Y4ScSe4 [I4/m, tetragonal], (110) surface, 6.2-Å-thick slab
functional: DFT (PBEsol)
work function: 3.17 eV

HfZrAg2 [P4mm, tetragonal], (110) surface, 9.7-Å-thick slab
functional: r2SCAN+SOC
density of states within about 0.2 eV of the Fermi level: 0.665 states/eV per atom

Ge2Sb2SeTe4 [Cm], Pb substituting for Sb (next to 2 Se and 4 Te), 1 in 8
functional: MACE-MPA-0 (machine-learned potential)
substitution energy: -0.60 eV

CaGeO3 perovskite [Pnma, orthorhombic], Cu_{Ca}, substituted fraction x = 1/8
functional: hybrid DFT (HSE06)
remark: doubtful
computed widest gap near the Fermi level: 2.891 eV

SrAgAl6 [P4/mmm, tetragonal], neutral V_{Al} (5-fold site), relative to the pure elements, supercell of 32 atoms
functional: rSCAN
remark: doubtful: it includes the strain energy of another functional's geometry
defect formation energy: 1.29 eV

Sn3PtS7Se [Cm, monoclinic], In_{Sn} (next to 6 S), substituted fraction x = 1/6
functional: DFT (LDA)
remark: doubtful: it includes the strain energy of another functional's geometry
substitution energy: 0.71 eV

Mg2NH [Fd-3m, cubic]
functional: hybrid DFT (HSE06)
computed band gap: 1.70 eV

LiMg2Ni3H9 [P-3m1, trigonal]
functional: DFT (PBEsol)
density of states within about 0.4 eV of the Fermi level: 0.134 states/eV per atom
energy of mixing from LiNiH3 and MgNiH3 in the Pm-3m structure: -21.57 meV/atom

HfPd2O6 [P-31m]
functional: DFT (PBEsol)
computed band gap: 1.07 eV

Zr3TiCo4Ge4 [Cm, monoclinic]
functional: DFT (r2SCAN)
density: 7.693 g/cm³
mean distance to the nearest neighbour: 2.441 Å
lattice constant a: 14.72 Å
lattice constant b: 4.042 Å
lattice constant c: 6.987 Å
β of the conventional cell: 118.3 °

Ti3Al7 [P-1], Ga substituting for Al (site 3 of 4), 1 in 21
functional: rev-vdW-DF2
remark: doubtful: it includes the strain energy of another functional's geometry
substitution energy: 0.01 eV

CsHgBrI2 [P21/m]
functional: DFT (PBEsol)
mean electron mass: 0.58 electron masses